Simulation summary

CsIn3Br4 (Cmmm, orthorhombic), lattice parameters set to TlIn3Br4 values
functional: DD-RSH-CAM
calculated E_g^dir: 2.527 eV

Sr4Pd3PtAs4 (C2, monoclinic)
functional: PBEsol
polycrystalline longitudinal elastic wave velocity v_l: 4.181 km s⁻¹
aggregate shear-wave velocity V_S: 2.185 km s⁻¹
elastic Debye temperature θ_D: 257.1 K